{"formula": "rutile titania", "case": "(110)-oriented surface, 9.8 Å thin film", "xc": "r²SCAN", "electron affinity χ [eV]": 5.97, "expt.": "TiO2 (rutile, P42/mnm): electron affinity = 4 eV (single crystal, vacuum-reduced n-type, derived using Au work function 4.9 eV, Au Schottky barrier height)"}
{"formula": "Ta6OsRu", "sg": "P4/mmm", "xc": "r²SCAN", "length of lattice vector a [Å]": 3.207, "lattice parameter c [Å]": 6.575, "theoretical density [g/cc]": 16.91, "nearest-neighbor distance averaged over all atoms [Å]": 2.787, "average distance from Ru to its 8 nearest neighbors [Å]": 2.773, "average distance from Os to its 8 nearest neighbors [Å]": 2.773}
{"formula": "SrPt3Si2", "sg": "P6_3/mmc", "case": "(10-10)-oriented surface, 3.6 Å thin film", "xc": "GGA-PBEsol", "calculated band gap Eg [eV]": 0.00}
{"formula": "Cu2SiSe3", "sg": "Cmc2_1", "case": "(100)-oriented surface, 17.2 Å thin film", "xc": "HISS", "ionization potential [eV]": 5.85}